DFT results

tetragonal (P42/nmc) HfO2 with Ba on 3.12% of the cation sites and compensating vacancies on 1.56% of the O sites, clamped to the polar phase's (001) plane at +1% biaxial strain, in its own lowest orientation, one quasi-random Hf31BaO63 cell by r2SCAN+rVV10 (remark: the tetragonal cell is distorted, and is tetragonal only on average) -> mean BEC of Ba 2.81 e, mean BEC of Hf 5.19 e, mean BEC of O -2.60 e
t-Hf₀.₅Zr₀.₅O₂:Ba (P42/nmc) with 3.12% Ba on the cation sublattice and 1.56% charge-compensating V_O on the O sublattice, film constrained in plane to the (111) net of the polar phase, biaxially strained by -2%, own lowest-energy orientation, alloy modeled by one Zr₁₆Hf₁₅BaO₆₃ SQS by r2SCAN+rVV10 (remark: the tetragonal cell is distorted, and is tetragonal only on average) -> mean BEC of Ba 2.79 e, mean BEC of Hf 5.20 e, mean BEC of Zr 5.32 e, mean BEC of O -2.63 e
Ba-doped polar orthorhombic ZrO₂ (Pca2₁) with Ba on 3.12% of cation sites and charge-compensating vacancies on 1.56% of O sites, (111) thin film under -3% biaxial strain, one quasirandom Zr₃₁BaO₆₃ supercell by r2SCAN+rVV10 -> mean BEC of Ba 2.89 e, mean BEC of Zr 5.35 e, mean BEC of O -2.68 e